Calculated properties

compound & space group & functional & ion-clamped dielectric constant from the HSE06 hybrid functional & lab value \\
\hline
Pb3Hf2S7 & Cmc21 & HSE06, on the structure from r²SCAN+rVV10 & 8.45 & - \\
orthorhombic SbBrF2 & Pca21, No. 29 & HSE06, on the structure from r²SCAN+D4 & 3.23 & - \\
TlI3 & P-3c1 & HSE06, on the structure from r²SCAN+rVV10 & 6.75 & - \\
orthorhombic LiNbSiO5 & Pnma, No. 62 & HSE06, on the structure from r²SCAN & 3.39 & - \\
tetragonal ScAl7P8 & P-4m2, No. 115 & HSE06, on the structure from r²SCANh & 7.33 & - \\
Ba2Zn2BrF7 & P21/m & HSE06, on the structure from r²SCAN & 2.59 & - \\
CaSnTe2 & C2/c & HSE06, on the structure from r²SCAN+rVV10 & 12.51 & - \\
trigonal Ti4Sn5O18 & P321, No. 150 & HSE06, on the structure from r²SCAN & 4.82 & - \\
Mg3Al2Si3O12 garnet & - & HSE06, on the structure from r²SCAN & 2.88 & - \\
Ga2Se5 & I4/m & HSE06, on the structure from r²SCANh & 8.84 & - \\
LiBO2 & C2/m & HSE06, on the structure from r²SCAN & 2.48 & - \\
T2-MgAl2C2 & - & HSE06, on the structure from r²SCANh & 7.11 & - \\
ilmenite-type lithium metatantalate & - & HSE06, on the structure from r²SCAN & 3.70 & LiTaO3 (R3c): electronic permittivity 4.5 (single crystal, in the basal plane, 300 K, infrared reflectivity fit) \\
LiNbO3-type zinc metatitanate & R3c, No. 161 & HSE06, on the structure from r²SCANh & 4.96 & - \\
orthorhombic germanium monotelluride & Cmc21, No. 36 & HSE06, on the structure from r²SCAN+D4 & 16.48 & GeTe (R3m): electronic permittivity 37 (crystalline, degenerate p-type) \\
monoclinic TlGaAlI3 & P21/m, No. 11 & HSE06, on the structure from r²SCAN+rVV10 & 8.01 & - \\
KSbTe2 & R-3m & HSE06, on the structure from r²SCAN+rVV10 & 11.73 & - \\
rhombohedral platinum(IV) selenide & R-3m, No. 166 & HSE06, on the structure from r²SCAN+D4 & 13.03 & - \\
monoclinic titania & C2/m, No. 12 & HSE06, on the structure from B3LYP & 3.92 & TiO2 (rutile, P42/mnm): electronic permittivity 7 (single crystal, direction not clearly stated) \\
icosahedral boron arsenide (B6As) & - & HSE06, on the structure from r²SCAN+rVV10 & 7.14 & - \\
trirutile Cr2WO6 & - & HSE06, on the structure from r²SCAN+U & 5.64 & - \\
orthorhombic PtSnSe & Pca21, No. 29 & HSE06, on the structure from r²SCAN+rVV10 & 18.48 & - \\
monoclinic RbLiMg5Zn2Te8 & C2, No. 5 & HSE06, on the structure from r²SCAN & 4.05 & - \\
cristobalite-like GeSe2 & I-42d & HSE06, on the structure from r²SCAN+rVV10 & 6.54 & - \\
monoclinic TiSnO4 & Pc, No. 7 & HSE06, on the structure from r²SCAN & 4.70 & - \\
orthorhombic GdAlNb2O6 & Ima2, No. 46 & HSE06, on the structure from r²SCAN & 6.95 & - \\
orthorhombic-I hafnium dioxide & Pbca, No. 61 & HSE06, on the structure from r²SCAN & 4.45 & HfO2 (phase not stated): electronic permittivity 4 (refractive index squared) \\
triclinic SrHgB2O5 & P-1, No. 2 & HSE06, on the structure from r²SCAN & 2.95 & - \\
rhombohedral zirconium(IV) selenide & R-3m, No. 166 & HSE06, on the structure from r²SCAN+D4 & 8.80 & - \\
tetragonal GdAu3O6 & I41/a, No. 88 & HSE06, on the structure from r²SCAN & 5.74 & - \\
CsCdAuTe2 & Cccm & HSE06, on the structure from r²SCANh & 5.46 & - \\
orthorhombic Ba3MgGeN4 & Pnna, No. 52 & HSE06, on the structure from r²SCAN & 5.65 & - \\